1. Sc6ZnGeN8 in P-42m: GGA-PBEsol bulk modulus 149 GPa
2. Ba<sub>3</sub>NiO<sub>4</sub> in R-3c, +2.4% uniaxial strain along [11-20]: r²SCAN+rVV10 net moment 0.25 μB per atom